According to HSE06+MBD-FI (on r²SCAN+rVV10's structures), CrOF in Pmmn (scheme: MBD-FI, parts: layers) has an E_exf (HSE06+MBD-FI) of 21.9 meV/Å². According to r2SCAN, C15 UIr2 has a v_F (rms) of 2.47 10⁵ m/s, an unscreened plasma frequency along a of 3.47 eV, an ω_p,b of 3.47 eV and a plasma energy along the c direction of 3.47 eV. According to r2SCAN, Hf5ZrC4 in C2/m has a formation energy of -0.85 eV atom⁻¹. At the r²SCAN+rVV10 level, the (010) surface of Na2Te2O7 in Imma (remark: about 1.0 eV more on a face of like energy) shows an E_vac − E_CBM (semilocal DFT) of 5.37 eV and a semilocal IP of 7.01 eV. At the r2SCAN level, CeIrSi3 in I4mm shows a formation energy of -0.89 eV atom⁻¹. According to r²SCAN+U, NdMnO4 in I4_1/amd (remark: 4f moments left out) has a maximum local magnetic moment of 1.53 Bohr magnetons, a magnetic polarization J of 0.00 T and a magnetic energy difference ΔE = E_other − E_FM (lowest-energy other order) of -5 meV per magnetic atom. According to r2SCAN, the (010) surface of MnRh6Zn5 in Cmmm has a work function Φ of 4.74 eV. At the r2SCAN level, SrRh3Sb2 in C2/m shows a crystallographic density D_x of 8.77 g/cm³, a signed distance to the hull of all other phases (positive above) of -3 meV per atom, an E_coh per atom of 4.54 eV atom⁻¹ and a total DOS at the Fermi energy of 0.50 per eV per atom. At the r²SCAN+rVV10 level, Y5Pt3 in P6_3/mcm shows a net spin moment of 0.00 μ_B/atom. According to r²SCAN+rVV10, Na4(AsO4)(OH) in Pnma has a shear modulus μ of 31 GPa and an elastic modulus (E) of 78 GPa. According to PBEsol, CaLaCo4As4 in P4/mmm has a crystallographic density D_x of 7.31 g/cm³, a signed distance to the hull of all other phases (positive above) of 3 meV per atom and a total DOS at the Fermi energy of 0.63 per eV per atom. At the r²SCAN+rVV10 level, a (0001)-oriented surface of La3N2 in P-3m1 shows a specific surface energy of 0.73 J/m². According to band alignment (HSE06, as a correction to r²SCAN+rVV10), a (11-1)-oriented surface of Be2Ge2AsP3 in C2 has a lesser of the H₂ and O₂ evolution margins in neutral water at the lowest-energy facet with the HSE06 hybrid functional of -0.13 eV. At the r2SCAN level, a (21-31)-oriented surface of Zn2SiO4 in R-3 shows a specific surface energy of 1.08 J/m². At the r²SCAN+rVV10 level, AgHg2BSe4 in Pmn2_1 (elements: metals) shows a ΔE for the lowest-energy site swap of two unlike atoms of 0.13 eV. At the r2SCAN level, MgCdSi2P4 in I-4 shows a crystallographic density D_x of 3.13 g/cm³, a signed distance to the hull of all other phases (positive above) of -2 meV per atom and an E_coh per atom of 3.62 eV atom⁻¹. According to r2SCAN, Hf5Au3 in P4/mmm has a shear modulus μ of 45 GPa and an elastic modulus (E) of 123 GPa. At the r2SCAN level, GaSbO2 in P63/mmc (no spin) shows a formation energy of -1.40 eV atom⁻¹. As measured, Ga0.5In0.5As (alloy) has a band gap of 0.8 eV (polycrystal, 100 K, direct, n = 5e16 to 2.5e18 cm-3, photoconductivity). At the r²SCAN with spin-orbit coupling level, CuAu-I ordered InGaAs2 shows an E_g (r2SCAN+SOC) of 0.19 eV. At the r2SCAN level, a (100)-oriented surface of NaTbO2 in I4_1/amd shows a specific surface energy of 0.83 J/m². According to r2SCAN, a (01-18)-oriented surface of Ir3Al4 in R-3m has a work function Φ of 4.77 eV. At the an optimally tuned hybrid with spin-orbit coupling level, Zn2SnGeN4 in Pmn2_1 shows a theoretical energy gap of 2.05 eV. According to r²SCAN+rVV10, V5Ge3 in P6_3/mcm (remark: the magnetic order is undecided) has a net spin moment of 0.19 μ_B/atom. At the PBEsol level, Ta3V7Si6 in Cm shows a net spin moment of 0.00 μ_B/atom. At the r²SCAN+rVV10 level, ZrAsSe in Immm shows a volume of 20.4 Å³ per atom. According to r2SCAN, ScB3O6 in C2 has a bulk elastic modulus of 80 GPa. At the optB86b-vdW level, NiAs-type VP in P6_3/mmc shows a net spin moment of 0.00 μ_B/atom. At the r2SCAN level, a (112)-oriented surface of SmCu6In6 in Immm shows a specific surface energy of 1.07 J/m². According to r²SCAN+rVV10, SrSbO2Cl in Cmcm has a bulk elastic modulus of 59 GPa. At the r2SCAN level, Ho2Ni3Ir in R-3m shows a bulk elastic modulus of 156 GPa. According to r²SCAN+rVV10, La4Ru2Cl in R-3m has a volume of 28.7 Å³ per atom. At the the study of adsorption in HSE06+D4 (starting from r²SCAN+rVV10's structures) level, a (110)-oriented surface of Ag2MgGeSe4 in I-4 (remark: at this coverage) shows a hydrogen adsorption energy E_ads at the HSE06-D4 level of 0.92 eV.